RPBE on rescaled r²SCAN geometries gives a free-standing 1.07 nm thick (001) film of TiSi2 (Fddd) (with a the shortest axis and c the longest, 5 atomic layers, with 5.1 O atoms/nm² adsorbed in an ordered layer on the top face, 300 K, current along [1-10]) (remark: not checked against measurements) a G_ball/W (ΔE_F = -0.2 eV) of 5.41 G₀/nm, a G_ball/W (ΔE_F = -0.1 eV) of 5.55 G₀/nm, a G_ball/W (ΔE_F = +0.1 eV) of 5.75 G₀/nm and a G_ball/W (ΔE_F = +0.2 eV) of 6.27 G₀/nm.
r2SCAN gives a free-standing (100) slab, 1.04 nm thick, of RuAl (Pm-3m) (7 atomic layers, Al-terminated on both sides, ordered O adlayer of 5.6 atoms/nm² on the top surface, T = 300 K, transport along [011]) (remark: not checked against measurements) a G_ball/W (ΔE_F = -0.2 eV) of 11.5 G₀/nm, a G_ball/W (ΔE_F = -0.1 eV) of 10.5 G₀/nm, a G_ball/W (ΔE_F = +0.1 eV) of 8.42 G₀/nm and a G_ball/W (ΔE_F = +0.2 eV) of 7.97 G₀/nm.
RPBE on rescaled r²SCAN geometries gives a free-standing (100) slab, 1.28 nm thick, of NiSi (Pnma) (20 atomic layers thick, terminated on each side by Si 0.87 Å above the next Ni plane before relaxation, current in the [010] direction at 300 K) (remark: not checked against measurements) a ballistic-limit G/W of 8.66 G₀/nm, a ballistic conductance per unit area of 0.516 ×10¹⁵ S/m², a ratio of ballistic conductance per cross-sectional area to that of the bulk of 0.917 and a conductivity ratio σ/σ_bulk assuming equal, constant relaxation times of 0.565.
PBEsol on rescaled r²SCAN geometries gives a free-standing (100) slab, 0.62 nm thick, of Au (Fm-3m) (number of atomic layers: 3, T: 300 K, transport axis: [001]) (remark: not checked against measurements) a ballistic-limit G/W of 7.85 G₀/nm, a ballistic conductance per unit area of 0.993 ×10¹⁵ S/m², a ratio of ballistic conductance per cross-sectional area to that of the bulk of 1.12 and a conductivity ratio σ/σ_bulk assuming equal, constant relaxation times of 1.10.